Simulation summary

trigonal Y2AuCuGe2 (space group P3m1) by r2SCAN -> volume 19.9 Å³ per atom